DFT results

| formula | space group | method | result |
|---|---|---|---|
| N1 Rh1 Sr2 Zn1 | P4/mmm | r²SCAN | nearest neighbours (Rh–N) 1.90 Å; nearest neighbours (Sr–N) 2.69 Å; nearest neighbours (Sr–Zn) 3.29 Å |
| Ga1 Sb1 Sn2 | I-42d | r2SCAN+rVV10 | nearest neighbours (Ga–Sn) 2.64 Å; nearest neighbours (Sn–Sb) 2.86 Å |
| Am2 Np1 O6 | P-3m1 | r²SCAN | nearest neighbours (Np–O) 2.21 Å; nearest neighbours (Am–O) 2.33 Å |
| Pd5Pt6Al | Immm | r²SCAN | nearest neighbours (Pd–Pt) 2.71 Å; nearest neighbours (Pt–Al) 2.71 Å; nearest neighbours (Pd–Pd) 2.74 Å |
| O6 Te1 Tl6 | R-3 | r²SCAN | nearest neighbours (Te–O) 1.95 Å; nearest neighbours (Tl–O) 2.47 Å |
| ScTiAu6 | Pmm2 | r²SCAN | nearest neighbours (Au–Au) 2.80 Å; nearest neighbours (Ti–Au) 2.82 Å; nearest neighbours (Sc–Au) 2.86 Å |
| Hf2 Ru1 V3 | R-3m | r²SCAN | nearest neighbours (V–Ru) 2.56 Å; nearest neighbours (Hf–V) 2.99 Å |
| Tl2PrYSe4 | P2/m | r2SCAN+rVV10 | nearest neighbours (Y–Se) 2.88 Å; nearest neighbours (Pr–Se) 2.97 Å; nearest neighbours (Tl–Se) 3.26 Å |
| La3Ni2Pt13 | P6/mmm | r²SCAN | nearest neighbours (Ni–Pt) 2.53 Å; nearest neighbours (Pt–Pt) 2.70 Å; nearest neighbours (La–Ni) 3.12 Å; nearest neighbours (La–Pt) 3.12 Å |
| Cs3 F6 W1 | P4/mnc | r2SCAN+U | nearest neighbours (W–F) 2.08 Å; nearest neighbours (Cs–F) 2.86 Å |
| Br5 In2 Mg1 Tl1 | Cmc2_1 | r2SCAN+rVV10 | nearest neighbours (Mg–Br) 2.61 Å; nearest neighbours (In–Br) 2.95 Å; nearest neighbours (Tl–Br) 3.13 Å |
| Ge2 In3 La2 | C2/m | r²SCAN | nearest neighbours (Ge–Ge) 2.48 Å; nearest neighbours (In–Ge) 2.93 Å; nearest neighbours (La–Ge) 3.15 Å |
| Cu1 Pt2 Rh1 | P4/mmm | r²SCAN | nearest neighbours (Pt–Pt) 2.71 Å; nearest neighbours (Rh–Cu) 2.71 Å |
| Lu2 O5 Ti1 | Cmcm | r²SCAN | nearest neighbours (Ti–O) 1.86 Å; nearest neighbours (Lu–O) 2.13 Å |
| Mo1 Pd1 Ti6 | I4/mmm | r²SCAN | nearest neighbours (Ti–Mo) 2.71 Å; nearest neighbours (Ti–Pd) 2.71 Å; nearest neighbours (Ti–Ti) 2.80 Å |
| C2 P1 Se3 Y6 | C2/m | r²SCAN | nearest neighbours (Y–C) 2.52 Å; nearest neighbours (Y–P) 2.74 Å; nearest neighbours (Y–Se) 2.84 Å |
| Ga1 Pt1 Sr1 Zn2 | Imm2 | r²SCAN | nearest neighbours (Pt–Ga) 2.52 Å; nearest neighbours (Zn–Zn) 2.53 Å; nearest neighbours (Sr–Pt) 3.36 Å |
| Ru1 Zn3 Zr4 | P4/mmm | r²SCAN | nearest neighbours (Zr–Ru) 2.83 Å; nearest neighbours (Zr–Zn) 2.87 Å |
| LiAgSiF6 | P-31c | r²SCAN | nearest neighbours (Si–F) 1.70 Å; nearest neighbours (Li–F) 2.00 Å; nearest neighbours (Ag–F) 2.46 Å |
| Bi1 Ga1 Ni5 | P4/mmm | r²SCAN | nearest neighbours (Ni–Ga) 2.47 Å; nearest neighbours (Ni–Ni) 2.47 Å; nearest neighbours (Ni–Bi) 2.64 Å |
| Ga1 Pt6 Rh1 | Fmmm | r²SCAN | nearest neighbours (Pt–Pt) 2.73 Å; nearest neighbours (Rh–Ga) 2.74 Å |
| C20H10Cl2N2 | C2/c | r2SCAN+rVV10 | nearest neighbours (C–H) 1.08 Å; nearest neighbours (C–N) 1.32 Å; nearest neighbours (C–C) 1.37 Å; nearest neighbours (C–Cl) 1.72 Å |
| Bi2 Mg1 O9 Ra3 | P-3m1 | r²SCAN | nearest neighbours (Bi–O) 2.07 Å; nearest neighbours (Mg–O) 2.14 Å; nearest neighbours (Ra–O) 2.99 Å |
| Ag4 Be1 Cl6 | Cc | r2SCAN+rVV10 | nearest neighbours (Be–Cl) 2.00 Å; nearest neighbours (Ag–Cl) 2.50 Å |
| Ho(C2O4)F·4H2O | C2/c | r2SCAN+rVV10 | nearest neighbours (H–O) 0.97 Å; nearest neighbours (C–O) 1.25 Å; nearest neighbours (Ho–F) 2.16 Å |
| Ba2MgNpS5 | Cmc21 | r2SCAN+rVV10 | nearest neighbours (Mg–S) 2.37 Å; nearest neighbours (Np–S) 2.62 Å; nearest neighbours (Ba–S) 3.06 Å |
| NbTe2 (niobium ditelluride) | Fmm2 | r2SCAN+rVV10 | nearest neighbours (Nb–Te) 2.81 Å |
| Ge3 Os2 | Pbcn | r²SCAN | nearest neighbours (Os–Ge) 2.42 Å |
| YAuGa2 | Cmcm | r²SCAN | nearest neighbours (Ga–Ga) 2.55 Å; nearest neighbours (Au–Ga) 2.71 Å; nearest neighbours (Y–Ga) 3.02 Å |
| N2 Ta1 Y1 | P6_3/mmc | r²SCAN | nearest neighbours (Ta–N) 2.24 Å; nearest neighbours (Y–N) 2.35 Å |
| Au1 Ru1 Ta1 | I4mm | r²SCAN | nearest neighbours (Ta–Ru) 2.64 Å; nearest neighbours (Ru–Au) 2.82 Å |
| Al2 Ir3 V1 | P4/mmm | r²SCAN | nearest neighbours (Ir–Al) 2.58 Å; nearest neighbours (V–Ir) 2.68 Å |